amorphous gallium-zinc oxide (1:5 Ga:Zn), Zn atom (neighbours O at 1.93, 1.96, 1.99 and 2.00 Å; nearest metal Zn at 2.93 Å), pristine, quenched model 4 by HSE06 ΔSCF on r²SCAN geometries (remark: not checked against measurements; a learned potential made the glass) -> Zn 2p core-level shift (CLS) from the mean Zn binding energy in the pristine film -0.05 eV
amorphous Ga-Zn oxide (Ga:Zn = 2:1), Zn atom (neighbours O at 1.97, 2.00 and 2.02 Å; H at 1.69 Å; nearest metal Zn at 2.91 Å; 1.69 Å from the defect) at an O vacancy holding one H (charge -1; as H on metal; the missing O was bonded to 2 Ga and 2 Zn; nearest metals Ga at 1.8 Å, Zn at 2.1 Å, Zn at 2.1 Å, Ga at 2.4 Å and Ga at 3.3 Å) by LAK ΔSCF on r²SCAN geometries (remark: not checked against measurements; a learned potential made the glass; metals trap two of the electrons; includes a lasting rearrangement of the glass; without the cell's charged background, about 0.2 eV higher per unit of positive charge) -> Zn 2p core-level shift (CLS) from the mean Zn binding energy in the pristine film 0.43 eV
amorphous oxide with a metal composition of In:Ga:Zn = 1:3:6, Zn atom (with a share of the trapped electrons; neighbours O at 2.02, 2.03 and 2.05 Å; nearest metal Zn at 2.43 Å; 2.4 Å from the defect) at an O vacancy (charge 0; the missing O was bonded to 1 Ga and 3 Zn; nearest metals Zn at 1.5 Å, Ga at 2.2 Å, Zn at 2.4 Å, Zn at 2.6 Å and Ga at 3.1 Å) by LAK ΔSCF on r²SCAN geometries (remark: not checked against measurements; a learned potential made the glass; it may ionize in a larger cell) -> Zn 2p core-level shift (CLS) from the mean Zn binding energy in the pristine film -0.33 eV
amorphous InGaZnO$_4$ with an amorphous SiO$_2$ overlayer (model #2), Zn atom (bonded to 4 O at 1.93 to 2.15 Å; 3.7 Å from the defect's centre; 1.1 Å into the amorphous InGaZnO4 from the interface) at an O vacancy with added H (charge +3; 2.4 Å into the amorphous InGaZnO4 from the interface) in a stack by HSE06 ΔSCF (remark: atoms' shifts narrowly missed their lab check; one small model of the interface; includes a wider rearrangement of the stack; an unsure alignment; atoms move off their sites; the passivant doesn't stay bonded at the defect) -> Zn 2p chemical shift relative to the same atom in the absence of the defect 0.14 eV
amorphous InGaZnO4, Zn atom (neighbours O at 1.89, 2.04, 2.07, 2.11 and 2.37 Å; nearest metal Zn at 2.93 Å; 2.5 Å from the defect) at interstitial H (charge +1; as a hydroxyl; nearest metals In at 2.5 Å, Zn at 2.5 Å, Zn at 2.5 Å, Ga at 2.8 Å and Zn at 3.1 Å) by LAK ΔSCF on r²SCAN geometries (remark: not checked against measurements; a learned potential made the glass; without the cell's charged background, about 0.2 eV higher per unit of positive charge) -> Zn 2p core-level shift (CLS) from the mean Zn binding energy in the pristine film 0.24 eV
amorphous In-Ga-Zn oxide (In:Ga:Zn = 2:1:3), metal with a share of the trapped electrons at interstitial H (charge -1; with two electrons trapped on metals) by LAK ΔSCF on r²SCAN geometries (remark: not checked against measurements; a learned potential made the glass; without the cell's charged background, about 0.2 eV higher per unit of positive charge; most sites may ionize in a larger cell; some sites include a lasting rearrangement of the glass; most sites are probably less stable than at charge +1) -> mean Zn 2p core-level binding-energy shift over 12 Zn sites (relative to the Zn mean in the defect-free film) -0.21 eV, lowest shift in Zn 2p core-electron binding energy (ΔCEBE) among 12 zinc sites, measured from the zinc mean in the defect-free film -0.47 eV, Zn 2p BE shift vs. the defect-free film's Zn mean (highest of 12 sites occupied by Zn) 0.27 eV
amorphous oxide with a metal composition of In:Ga:Zn = 3:2:1, Zn atom (with a share of the trapped electrons; neighbours O at 1.91, 2.01 and 2.17 Å; nearest metal Ga at 2.39 Å; 1.48 Å from the defect) at an O vacancy with one H 3.5 Å away (charge -1; as H on metal; the missing O was bonded to 1 Ga and 3 Zn; the metals nearest to the vacant site are Zn at 1.5 Å, Ga at 1.7 Å, Zn at 2.0 Å, In at 3.3 Å and Ga at 3.5 Å) by r²SCAN ΔSCF (remark: not checked against measurements; a learned potential made the glass; metals trap two of the electrons, and in HSE06 such forms are almost never as stable as charge +1; without the cell's charged background, about 0.2 eV higher per unit of positive charge) -> Zn 2p core-level shift (CLS) from the mean Zn binding energy in the pristine film 0.11 eV
amorphous In-Zn oxide (In:Zn = 2:1), Zn atom (with a share of the trapped electrons; neighbours O at 1.90, 2.07 and 2.13 Å; nearest metal In at 2.56 Å; 3.78 Å from the defect) at interstitial H (charge -1; as a hydroxyl; nearest metals Zn at 2.5 Å, Zn at 2.7 Å, In at 2.7 Å, In at 3.0 Å and In at 3.0 Å) by HSE06 ΔSCF on r²SCAN geometries (remark: not checked against measurements; a learned potential made the glass; the structure isn't a minimum in HSE06; it may ionize in a larger cell; metals trap two of the electrons, and in HSE06 such forms are almost never as stable as charge +1; includes a lasting rearrangement of the glass; without the cell's charged background, about 0.2 eV higher per unit of positive charge) -> Zn 2p core-level shift (CLS) from the mean Zn binding energy in the pristine film -0.11 eV